{"compound": "Cd₃Te₂Cl₂", "space_group": "Amm2", "method": "r2SCAN+rVV10", "heat of formation [eV per atom]": -0.82}